First-principles data

At the TASK on r2SCAN geometries level, substitutionally O-doped InAlP2 (P-4m2, 6.25% of P sites, 1.4×10²¹ cm⁻³) (ordered alloy phase, periodic dopants in the neutral charge state, undoped r2SCAN lattice vectors, spin-orbit effects omitted) (remark: not checked against measurements) shows a theoretical mean energy of the second-lowest majority-spin impurity band in the gap (above the valence band edge) of 2.25 eV, a theoretical bottom of the second-lowest majority-spin impurity band in the gap (above the valence band edge) of 2.13 eV, a theoretical top of the second-lowest majority-spin impurity band in the gap (above the valence band edge) of 2.42 eV, a filling of the second-lowest majority-spin impurity band in the gap of 0.0 %, a share on O of the second-lowest majority-spin impurity band in the gap of 4 % and a share on O's neighbors of the second-lowest majority-spin impurity band in the gap of 47 %.
At the TASK on r2SCAN geometries level, AlSb (F-43m) with O on 3.12% of the Sb sites (5.4×10²⁰ cm⁻³) (periodic array of neutral dopants, at the undoped r2SCAN+rVV10 lattice, site symmetry 3m, no spin-orbit coupling) (remark: not checked against measurements) shows a theoretical mean energy of the second-lowest majority-spin impurity band in the gap (above the valence band edge) of 1.93 eV, a theoretical bottom of the second-lowest majority-spin impurity band in the gap (above the valence band edge) of 1.72 eV, a theoretical top of the second-lowest majority-spin impurity band in the gap (above the valence band edge) of 2.09 eV, a filling of the second-lowest majority-spin impurity band in the gap of 0.0 %, a share on O of the second-lowest majority-spin impurity band in the gap of 5 % and a share on O's neighbors of the second-lowest majority-spin impurity band in the gap of 27 %.
At the DFT (r2SCAN) level, Si (Fd-3m) doped with 0.781 at.% substitutional Mn (3.9×10²⁰ cm⁻³) (periodically doped with neutral impurities, r2SCAN cell parameters from before doping, excluding SOC) (remark: not checked against measurements; the valence band edge is ill-defined) shows a theoretical mean energy of the second-lowest majority-spin impurity band in the gap (above the valence band edge) of 0.49 eV, a theoretical bottom of the second-lowest majority-spin impurity band in the gap (above the valence band edge) of 0.31 eV, a theoretical top of the second-lowest majority-spin impurity band in the gap (above the valence band edge) of 0.67 eV, a filling of the second-lowest majority-spin impurity band in the gap of 5 %, a share on Mn of the second-lowest majority-spin impurity band in the gap of 27 % and a share on Mn's neighbors of the second-lowest majority-spin impurity band in the gap of 26 %.
According to LAK on r2SCAN+rVV10 geometries, 2H-WSe2 (P63/mmc) with Mn on 4.17% of the W sites (6.7×10²⁰ cm⁻³) (bulk layered crystal, periodic array of neutral dopants, at the undoped r2SCAN+rVV10 lattice, site symmetry mm2, no spin-orbit coupling) (remark: not checked against measurements; another form is close in energy, and other methods may prefer it; the valence band edge is ill-defined) has a theoretical mean energy of the second-lowest majority-spin impurity band in the gap (above the valence band edge) of 0.82 eV, a theoretical bottom of the second-lowest majority-spin impurity band in the gap (above the valence band edge) of 0.68 eV, a theoretical top of the second-lowest majority-spin impurity band in the gap (above the valence band edge) of 0.99 eV, a filling of the second-lowest majority-spin impurity band in the gap of 0.0 %, a share on Mn of the second-lowest majority-spin impurity band in the gap of 27 % and a share on Mn's neighbors of the second-lowest majority-spin impurity band in the gap of 28 %.